gaseous Cr(C6H6)⁻, sextet, in loosely held pieces, anion of: (benzene)chromium | B2GP-PLYP-D3(BJ)//ωB97X-D3(BJ) (remark: the quartet is spin-contaminated, so the true gap may differ much) | electronic energy of the quartet relative to the sextet 0.83 eV